Formula & System & Theory & Remark & Morse-corrected vibrational frequency [cm-1] \\
\hline
SiO2(101) (α-cristobalite, 4.9 single silanols/nm²) & band of the O-H stretch of weakly hydrogen-bonded OH bonded to Si (the higher in wavenumber of 2 such; 2 modes per cell) at the reacting site before the step O-H* + SiMe3(OMe) → O-SiMe2(OMe)* + CH4, in-plane cell area of 1.6 nm² & r2SCAN+rVV10 & such values missed their lab check in r2SCAN+rVV10; rough for a hydrogen-bonded group & 3582 \\
hydroxylated m-HfO2(001) with 7.6 bridging OH/nm² & band of the O-H stretch of hydrogen-bonded OH bonded to two Hf (the 2nd highest in wavenumber of 3 such; one mode per cell) at the reacting site before the step O-H* + (O)2HfCl2* → (O)3HfCl* + HCl (earlier: HfCl4 binds at O-H and loses Cl as HCl, then the grafted group loses Cl as HCl to another O-H; one surface proton had also moved), in-plane cell area of 1.1 nm² & r2SCAN+rVV10 & such values missed their lab check in r2SCAN+rVV10; rough for a hydrogen-bonded group & 3065 \\